Simulation summary

crystal	space group	case	theory	remark	result
cesium platinum hydride Cs3PtH5	P4/mbm, No. 127	-	DFT (LDA)	-	calculated widest DOS gap near the Fermi level E_F 1.865 eV; calculated occupied-unoccupied gap 1.865 eV
Cd1 Mg2 Se2 Te1	Cmc21, No. 36	-	DFT-PBEsol	-	transverse wave speed c_T in a polycrystalline solid 1.790 km s⁻¹; Debye temperature from elastic constants 195.7 K
MnSnS4	-	sheet	DFT-PBEsol	-	E_vac − E_F 6.18 eV
YbPt3	Pm-3m	Fe substituting for Pt, 1 in 24	DFT (r2SCAN)	4f moments left out	near-Fermi-level density of states (DOS, window half-width ≈ 0.4 eV) 0.676 states/eV per atom; spin polarisation in the vicinity of the Fermi level -0.82 %; net spin magnetisation per cell 4.431 Bohr magnetons; largest on-site spin moment 3.334 Bohr magnetons
barium gallium oxide Ba4GaO	Pmn21, No. 31	neutral Ba-site vacancy (13-fold site), 24-atom simulation cell, with respect to the elemental phases	DFT-PBEsol	doubtful: a label or description may not fit the structure that was computed	energy of formation 0.60 eV
La3Cu2Al3	P21/m	Ni substituting for Cu, 1 in 8	hybrid DFT (HSE06)	-	near-Fermi-level density of states (DOS, window half-width ≈ 0.4 eV) 0.587 states/eV per atom
Pd2AuIn2 intermetallic	P4/mbm, No. 127	(1 0 0) surface, 7.4-Å-thick slab	DFT-PBEsol	-	surface formation energy 1.31 J/m²
Ta5RhPt4 intermetallic	P4/mmm, No. 123	neutral Pt on the Rh site, simulation box of 40 atoms	DFT (r2SCAN)	-	near-Fermi-level density of states (DOS, window half-width ≈ 0.4 eV) 0.581 states/eV per atom
Zr4TiC5	I4/mmm	(110) surface, 9.2 Å film	DFT-PBEsol	-	surface formation energy 1.76 J/m²
La6AlSb2	P-62m	(10-10) surface, 7.3 Å film	DFT (r2SCAN)	-	E_vac − E_F 2.62 eV
BaPt2Ga2	P4/nmm	(100) surface, 6.7 Å film	hybrid DFT (HSE06)	-	calculated electronic band gap 0.00 eV
Zr6Ru5Pd	C2/m	-	DFT (r2SCAN)	-	near-Fermi-level density of states (DOS, window half-width ≈ 0.4 eV) 0.535 states/eV per atom
yttrium iron boride YFeB	P4/nmm, No. 129	-	HISS	-	near-Fermi-level density of states (DOS, window half-width ≈ 0.4 eV) 0.403 states/eV per atom; spin polarisation in the vicinity of the Fermi level 6.51 %; largest on-site spin moment 2.416 Bohr magnetons
PdAuAg4 intermetallic	C2/m, No. 12	neutral Au on the Pd site, 36-atom simulation cell, with respect to the elemental phases	DFT (LDA)	doubtful: it includes the strain energy of another functional's geometry	energy of formation -0.05 eV
uraninite (urania)	-	neutral U-site vacancy, simulation box of 24 atoms	DFT-PBEsol	-	net spin magnetisation per cell 10 Bohr magnetons; largest on-site spin moment 1.491 Bohr magnetons
HfRhNi2 intermetallic	P4/mmm, No. 123	neutral Rh-site vacancy, simulation box of 32 atoms	DFT-PBEsol	-	near-Fermi-level density of states (DOS, window half-width ≈ 0.4 eV) 0.837 states/eV per atom; net spin magnetisation per cell 0.001 Bohr magnetons; largest on-site spin moment 0.000 Bohr magnetons